First-principles data

With MGGAC, we obtain for Cr₂FeMnMo₂ [C2/m] a DOS near E_F (about ±0.4 eV) of 1.174 states/eV per atom.

Calculations on Y2HfN3 [I4/mmm] with r2SCAN meta-GGA yield a unit cell dimension a of 3.371 Å and a cell length c of 14.23 Å.

Calculations on BiSb₂Sc₄ [I4̄2d] with HSE06 hybrid DFT yield a DOS near E_F (about ±0.4 eV) of 0.842 states/eV per atom.

Calculations on RhPtNiAl3 [P4mm] with DFT (PBEsol) yield a DOS near E_F (about ±0.4 eV) of 0.384 states/eV per atom.